First-principles data

Compound	System	Functional	Remark	Thermodynamic threshold (T = 0 K) [eV]
the gas-phase dissociative electron attachment e⁻ + SnH(NMe2)2 → Sn(NMe2)2 + H⁻	-	CCSD(T)//ωB97X-D3(BJ)	not checked against measurements	0.39
gas-phase ion-pair formation e⁻ + Pd(NH2)(acac) → Pd(NH2)⁺ + acac⁻ + e⁻	acac: acetylacetonato	PBE0-D3(BJ)//ωB97X-D3(BJ)	not checked against measurements	7.93
gas-phase dissociative electron attachment e⁻ + TaEtCl3 → TaEtCl2 + Cl⁻	-	CCSD(T)//ωB97X-D3(BJ)	not checked against measurements; a ground state's spin is unsure	1.10
gas-phase ion-pair formation e⁻ + LaH(iPr)2 → LaH(iPr)⁺ + iPr⁻ + e⁻	-	ωB97M-V//ωB97X-D3(BJ)	not checked against measurements	7.74
gas-phase ion-pair formation e⁻ + Co(CO)2(NO)(PMe3) → Co(CO)2(PMe3)⁺ + NO⁻ + e⁻	-	B2GP-PLYP-D3(BJ)//ωB97X-D3(BJ)	not checked against measurements	7.81
gas-phase dissociative ionization e⁻ + Mo(NMe2)2 → Mo(NMe2) + NMe2⁺ (rearranged) + 2 e⁻	-	ωB97M-V//ωB97X-D3(BJ)	not checked against measurements	8.87
the gas-phase dissociative ionization e⁻ + Ni(CO)3(NCMe) → Ni(CO)2(NCMe)⁺ (rearranged) + CO + 2 e⁻	NCMe: acetonitrile	PBE0-D3(BJ)//ωB97X-D3(BJ)	not checked against measurements; the double hybrid and the other functionals disagree	7.47
gas-phase dissociative electron attachment e⁻ + P(NHMe)3 → P(NHMe)2⁻ + NHMe	-	B2GP-PLYP-D3(BJ)//ωB97X-D3(BJ)	not checked against measurements	2.77
the gas-phase dissociative electron attachment e⁻ + NbCl4(OiPr) → NbCl3(OiPr)⁻ + Cl	-	B2GP-PLYP-D3(BJ)//ωB97X-D3(BJ)	not checked against measurements	1.65
gas-phase dissociative ionization e⁻ + AsMe2(SMe) → AsMe2 + SMe⁺ (rearranged) + 2 e⁻	-	PBE0-D3(BJ)//ωB97X-D3(BJ)	not checked against measurements	10.59
gas-phase dissociative electron attachment e⁻ + GeCl2(SMe2) → GeCl(SMe2)⁻ (as loosely held pieces) + Cl	-	CCSD(T)//ωB97X-D3(BJ)	not checked against measurements	3.18
gas-phase dissociative ionization e⁻ + Ru(CO)(tBu-dad) → Ru(CO)⁺ + tBu-dad + 2 e⁻	tBu-dad: 1,4-di-tert-butyl-1,4-diazabutadiene	r2SCAN-D4//ωB97X-D3(BJ)	not checked against measurements; a ground state's spin is unsure	10.85
gas-phase dissociative ionization e⁻ + Cu(nacnac)(CNMe) → Cu(CNMe)⁺ + nacnac + 2 e⁻	CNMe: methyl isocyanide, nacnac: N,N'-dimethyl-2,4-pentanediiminato	ωB97M-V//ωB97X-D3(BJ)	not checked against measurements	9.55
gas-phase dissociative ionization e⁻ + AsMe2(tBu) → AsMe2⁺ + tBu + 2 e⁻	-	PBE0-D3(BJ)//ωB97X-D3(BJ)	not checked against measurements	10.16
gas-phase dissociative electron attachment e⁻ + YH(OiPr)2 → Y(OiPr)2 + H⁻	-	ωB97M-V//ωB97X-D3(BJ)	not checked against measurements	2.27
gas-phase dissociative ionization e⁻ + MnCp(C2Me2)(CO) → MnCp(CO)⁺ + MeC≡CMe + 2 e⁻	C2Me2: 2-butyne	PBE0-D3(BJ)//ωB97X-D3(BJ)	not checked against measurements; a ground state's spin is unsure	7.23
the gas-phase dissociative electron attachment e⁻ + VH(OEt)3 → V(OEt)3⁻ + H	-	PBE0-D3(BJ)//ωB97X-D3(BJ)	not checked against measurements	1.27
gas-phase dissociative electron attachment e⁻ + W(CO)4(NMe3) → W(CO)3(NMe3)⁻ + CO	-	B2GP-PLYP-D3(BJ)//ωB97X-D3(BJ)	not checked against measurements	0.98
gas-phase dissociative electron attachment e⁻ + NbCl5(NMe3) → NbCl4(NMe3)⁻ + Cl	-	r2SCAN-D4//ωB97X-D3(BJ)	not checked against measurements	0.87
the gas-phase dissociative electron attachment e⁻ + AsMe2(OtBu) → AsMe2⁻ + OtBu	-	ωB97M-V//ωB97X-D3(BJ)	not checked against measurements	2.47
the gas-phase dissociative electron attachment e⁻ + Sn(iPr)(NMe2) → Sn(NMe2)⁻ + iPr	-	CCSD(T)//ωB97X-D3(BJ)	not checked against measurements	1.48
the gas-phase dissociative electron attachment e⁻ + SbCl3(OMe2) → SbCl2(OMe2) + Cl⁻	-	CCSD(T)//ωB97X-D3(BJ)	not checked against measurements	-0.10
gas-phase dissociative ionization e⁻ + Zn(NMe2) → Zn + NMe2⁺ (rearranged) + 2 e⁻	-	B2GP-PLYP-D3(BJ)//ωB97X-D3(BJ)	not checked against measurements	6.16
gas-phase dissociative electron attachment e⁻ + ScCl2(OtBu) → ScCl(OtBu) + Cl⁻	-	ωB97M-V//ωB97X-D3(BJ)	not checked against measurements	1.66
gas-phase ion-pair formation e⁻ + MgCp2 → MgCp⁺ + Cp⁻ + e⁻	-	CCSD(T)//ωB97X-D3(BJ)	not checked against measurements	8.29
gas-phase DI process e⁻ + Fe(CO)5 → 2e⁻ + Fe(CO)4⁺ + CO	-	CCSD(T)//ωB97X-D3(BJ)	a large triples correction; a ground state's spin is unsure	9.30
gas-phase dissociative ionization e⁻ + RhCp(vtms) → Rh(vtms)⁺ (rearranged) + Cp + 2 e⁻	vtms: vinyltrimethylsilane	PBE0-D3(BJ)//ωB97X-D3(BJ)	not checked against measurements	9.78
gas-phase dissociative ionization e⁻ + SiMe3(NMe2) → SiMe3 + NMe2⁺ (rearranged) + 2 e⁻	-	CCSD(T)//ωB97X-D3(BJ)	not checked against measurements	9.86
gas-phase dissociative electron attachment e⁻ + Sn(MeCp)2 → Sn(MeCp)⁻ (rearranged) + MeCp	-	PBE0-D3(BJ)//ωB97X-D3(BJ)	not checked against measurements	1.80
gas-phase ion-pair formation e⁻ + ScCp2(SH) → ScCp(SH)⁺ + Cp⁻ + e⁻	-	r2SCAN-D4//ωB97X-D3(BJ)	not checked against measurements	8.42
gas-phase dissociative ionization e⁻ + Co(vtms)(CO)2(NO) → Co(CO)2(NO)⁺ + SiMe3(vinyl) + 2 e⁻	vtms: vinyltrimethylsilane	ωB97M-V//ωB97X-D3(BJ)	not checked against measurements; far from the other functionals; spin-contaminated	8.31
gas-phase dissociative ionization e⁻ + Ga(NH2)(NHtBu)2 → Ga(NH2)(NHtBu) + NHtBu⁺ (rearranged) + 2 e⁻	-	ωB97M-V//ωB97X-D3(BJ)	not checked against measurements	8.48